Calculations on tetragonal BaTi28Tc26Pd4 [P4/mmm] with r2SCAN yield a formation energy of -0.53 eV/atom. With r2SCAN+rVV10, we obtain for monoclinic tantalum triselenide (TaSe3) [P21/m] a formation energy of -0.76 eV/atom. With r2SCAN+U, we obtain for hexagonal KCoO2 [P63/mmc] a formation energy of -1.36 eV/atom. With r2SCAN+rVV10, we obtain for tetragonal PbGeO4 [I41/a] a formation energy of -1.41 eV/atom. Calculations on tetragonal CoSbO4 [P-421m] with r2SCAN+U yield a formation energy of -1.42 eV/atom. Calculations on ZnMnTeO6 [P42nm] with r2SCAN+U yield a formation energy of -1.52 eV/atom. Calculations on rhombohedral K5Bi6Te12 [R-3m] with r2SCAN+rVV10 yield a formation energy of -0.63 eV/atom. Calculations on monoclinic In3W2O4 [P21/m] with r2SCAN+rVV10 yield a formation energy of -1.31 eV/atom. Calculations on orthorhombic AgCu6O8 [Pmn21] with r2SCAN yield a formation energy of -0.60 eV/atom. With HSE06, we obtain for orthorhombic scandium aluminate (ScAlO3) [Pnma] a formation energy of -3.44 eV/atom. With LDA, we obtain for TaPd2 [Immm] a formation energy of -0.51 eV/atom. With r2SCAN, we obtain for YMg5Ge [I4/mmm] a formation energy of -0.27 eV/atom.